Calculated properties

cubic Mn$_4$RhPt [F$\bar{4}$3m, no. 216]; TM (remark: not the ground state); average volume per atom: 12.1 Å^3/atom
NbPt3S3Se5 [P3m1], +0.75% uniaxial strain along [0001]; r²SCAN+D3(BJ); average volume per atom: 20.8 Å^3/atom